- elementary step *BO → *B + *O on Mo(111): optB88-vdW//rev-vdW-DF2 (remark: not checked against measurements) reaction energy (each species adsorbed separately) 0.36 eV
- the reaction Ru(CH2CHCHCH2)(PhEt)* + O* → Ru(PhEt)* + CH2CHCHCH2O* on Ru(0001), PhEt: ethylbenzene: RPBE//rev-vdW-DF2 (remark: this method puts whole depositions too far uphill) reaction energy (each species adsorbed separately) -0.46 eV